hexagonal CaPd6Bi [P-6m2, #187] / DFT (r2SCAN) / net magnetic moment μ: 0.00 μB/atom
trigonal PtGaTe3Cl [P-3m1, #164] / r2SCAN+D4 / net magnetic moment μ: 0.00 μB/atom
ZnTa27WSi8N40 [P-6m2] / DFT (r2SCAN) / net magnetic moment μ: 0.00 μB/atom
tetragonal Cu2MoO6 [P4_2/mnm, #136] / r2SCAN+U / net magnetic moment μ: 0.00 μB/atom
rhombohedral BeAl2SiC3 [R3m, #160] / DFT (r2SCAN) / net magnetic moment μ: 0.00 μB/atom
orthorhombic Sr2La2CoFeO8 [Amm2, #38] / hybrid DFT (HSE06) / net magnetic moment μ: 0.00 μB/atom
cubic Cu6WSiSe8 [F-43m, #216] / r2SCAN+rVV10 / net magnetic moment μ: 0.00 μB/atom
tetragonal RbNa2Y3Hg6 [P4/nmm, #129] / r2SCAN+rVV10 / net magnetic moment μ: 0.00 μB/atom
trigonal NiAu7In [P312, #149] / DFT (r2SCAN) / net magnetic moment μ: 0.00 μB/atom
CsTbS2 [R-3m] / r2SCAN+rVV10 (remark: 4f moments left out) / net magnetic moment μ: 0.00 μB/atom
tetragonal Pd5AlTe2 [I4/mmm, #139] / DFT (r2SCAN) / net magnetic moment μ: 0.00 μB/atom
Hf3N4 [I4/mmm] / DFT (r2SCAN) / net magnetic moment μ: 0.00 μB/atom
monoclinic YAlBr6 [C2/c, #15] / DFT (r2SCAN) / net magnetic moment μ: 0.00 μB/atom
tetragonal Sc2HfN3 [P4/nmm, #129] / LAK / net magnetic moment μ: 0.00 μB/atom
rhombohedral Ge2OS [R-3, #148] / hybrid DFT (HSE06) / net magnetic moment μ: 0.00 μB/atom
InAl3P4 [Pmc21] / DFT (r2SCAN) / net magnetic moment μ: 0.00 μB/atom
monoclinic Ni2Pt [P2/m, #10] / DFT (r2SCAN) / net magnetic moment μ: 0.69 μB/atom
Sc6In2N5 [P63/mmc] / r2SCAN+rVV10 / net magnetic moment μ: 0.00 μB/atom
tetragonal SrLa3Sc2Mg2Ge4H3 [P4/nmm, #129] / DFT (r2SCAN) / net magnetic moment μ: 0.00 μB/atom
tetragonal Ti2TcBe [P4/mmm, #123] / DFT (r2SCAN) / net magnetic moment μ: 0.00 μB/atom
Ti7N8 [P-43m] / DFT (r2SCAN) / net magnetic moment μ: 0.00 μB/atom
Cs15AgPd8I16Cl32 [C2] / HSEsol / net magnetic moment μ: 0.00 μB/atom
orthorhombic Sr20Ge11 [Amm2, #38] / DFT (r2SCAN) (remark: the magnetic order is undecided) / net magnetic moment μ: 0.06 μB/atom
trigonal Ni2Cu4C [P-3m1, #164] / DFT (r2SCAN) (remark: the magnetic order is undecided) / net magnetic moment μ: 0.00 μB/atom
hexagonal Y2Co3Ga [P6_3/mmc, #194] / DFT (r2SCAN) / net magnetic moment μ: 0.66 μB/atom
tetragonal Sr11P6O2 [P-4m2, #115] / DFT (r2SCAN) / net magnetic moment μ: 0.00 μB/atom
monoclinic Dy2Si9B36C [Cm, #8] / DFT (r2SCAN) (remark: 4f moments left out) / net magnetic moment μ: 0.00 μB/atom
orthorhombic Ru7Nb3O20 [Cmmm, #65] / DFT (r2SCAN) / net magnetic moment μ: 0.00 μB/atom
tetragonal Fe2RhAl2 [I4/mmm, #139] / DFT (r2SCAN) (remark: the magnetic order is undecided) / net magnetic moment μ: 0.93 μB/atom
CeTeCl [Pnma] / r2SCAN+rVV10 (remark: the magnetic order is undecided) / net magnetic moment μ: 0.00 μB/atom
hexagonal Mg3BiN [P6_3/mmc, #194] / DFT (r2SCAN) / net magnetic moment μ: 0.00 μB/atom
tetragonal Sn2GeO6 [P4_2/mnm, #136] / DFT (r2SCAN) / net magnetic moment μ: 0.00 μB/atom